When a neutral vacant cadmium site (Va_Cd) (next to 4 Se) in ordered Zn0.5Cd0.5Se0.75Te0.25 [No. 156] (supercell size: 32 atoms) is calculated with PBEsol, the avg. 1NN radial relaxation around the defect (+ outward, − inward) is -0.235 Å and the maximum displacement of a host atom from its unrelaxed position is 0.282 Å.

When a neutral Nb-on-Te antisite (next to 3 W) in NbWTe4 [P-6m2] (24-atom cell) is calculated with rev-vdW-DF2, the avg. 1NN radial relaxation around the defect (+ outward, − inward) is -0.179 Å and the maximum displacement of a host atom from its unrelaxed position is 0.183 Å.

When a neutral aluminum-on-gallium antisite defect (Al_Ga) (site 2 of 4) in ordered Ga0.8Al0.2P0.2As0.8 [No. 8] (supercell size: 30 atoms) is calculated with PBEsol, the avg. 1NN radial relaxation around the defect (+ outward, − inward) is 0.003 Å and the maximum displacement of a host atom from its unrelaxed position is 0.007 Å.

We ran r²SCAN on a neutral vacant zirconium site (Va_Zr) in ordered BaZr0.5Ti0.5O3 [No. 225] (supercell size: 40 atoms) and found that its avg. 1NN radial relaxation around the defect (+ outward, − inward) is 0.113 Å and its maximum displacement of a host atom from its unrelaxed position is 0.119 Å.

When a neutral vacant bismuth site (Va_Bi) in BiIn2 [No. 194] (supercell size: 36 atoms) is calculated with LDA, the avg. 1NN radial relaxation around the defect (+ outward, − inward) is -0.091 Å and the maximum displacement of a host atom from its unrelaxed position is 0.213 Å.

We ran PBE+D3(BJ) on a neutral vacant gallium site (Va_Ga) (site 3 of 3) in ordered In0.25Ga0.75Se0.75S0.25 [No. 156] (supercell size: 32 atoms) and found that its avg. 1NN radial relaxation around the defect (+ outward, − inward) is -0.449 Å and its maximum displacement of a host atom from its unrelaxed position is 0.857 Å.

We ran PBEsol on a neutral gallium-on-antimony antisite defect (Ga_Sb) (site 1 of 5) in ordered Ga0.6In0.4Sb [No. 160] (supercell size: 30 atoms) and found that its avg. 1NN radial relaxation around the defect (+ outward, − inward) is -0.178 Å and its maximum displacement of a host atom from its unrelaxed position is 0.197 Å.

We ran PBE on a neutral vacant oxygen site (Va_O) (site 3 of 4) in ScLuSi2O7 [No. 5] (supercell size: 33 atoms) and found that its avg. 1NN radial relaxation around the defect (+ outward, − inward) is -0.312 Å and its maximum displacement of a host atom from its unrelaxed position is 0.321 Å.

We ran PBE on a neutral vacant cadmium site (Va_Cd) (site 2 of 6) in Cd6SSe5 [No. 8] (supercell size: 24 atoms) and found that its avg. 1NN radial relaxation around the defect (+ outward, − inward) is -0.074 Å and its maximum displacement of a host atom from its unrelaxed position is 0.158 Å.

We ran PBE+D3(BJ) on a neutral selenium-on-tungsten antisite defect (Se_W) (next to 6 Se) in WSeTe [No. 187] (supercell size: 24 atoms) and found that its avg. 1NN radial relaxation around the defect (+ outward, − inward) is 0.098 Å and its maximum displacement of a host atom from its unrelaxed position is 0.164 Å.

We ran PBEsol on a neutral vacant nitrogen site (Va_N) (site 1 of 2) in Ti4CN3 [No. 166] (supercell size: 32 atoms) and found that its avg. 1NN radial relaxation around the defect (+ outward, − inward) is 0.060 Å and its maximum displacement of a host atom from its unrelaxed position is 0.066 Å.

We ran PBE on a neutral vacant cesium site (Va_Cs) in HgCs2O2 [No. 139] (biaxial ε∥ = -2% on (001), 25 atoms/cell) and found that its avg. 1NN radial relaxation around the defect (+ outward, − inward) is 0.256 Å and its maximum displacement of a host atom from its unrelaxed position is 0.267 Å.

When a neutral vacant zinc site (Va_Zn) (site 4 of 4) in ordered ZnS0.75Se0.25 [No. 156] (supercell size: 32 atoms) is calculated with LDA, the avg. 1NN radial relaxation around the defect (+ outward, − inward) is -0.074 Å and the maximum displacement of a host atom from its unrelaxed position is 0.151 Å.

When a neutral vacant silicon site (Va_Si) in Al2CaSi2 [No. 164] (biaxial ε∥ = +1% on (0001), 30 atoms/cell) is calculated with PBE, the avg. 1NN radial relaxation around the defect (+ outward, − inward) is -0.069 Å and the maximum displacement of a host atom from its unrelaxed position is 0.156 Å.

We ran PBEsol on a neutral vacant oxygen site (Va_O) in LiInO [No. 123] (supercell size: 24 atoms) and found that its avg. 1NN radial relaxation around the defect (+ outward, − inward) is 0.162 Å and its maximum displacement of a host atom from its unrelaxed position is 0.199 Å.

When a neutral silicon-on-chromium antisite defect (Si_Cr) in CrSi [No. 198] (supercell size: 32 atoms) is calculated with PBEsol, the avg. 1NN radial relaxation around the defect (+ outward, − inward) is 0.034 Å and the maximum displacement of a host atom from its unrelaxed position is 0.156 Å.